| compound | symmetry | method | V/N [Å^3/atom] |
|---|---|---|---|
| CaLaCu2O4 | No. 51 | HSE06 | 14.8 |